crystal; symmetry; method; computed electronic band gap [eV]
Y₂O₂Se; P3̄m1, trigonal; DFT-HSE06; 3.22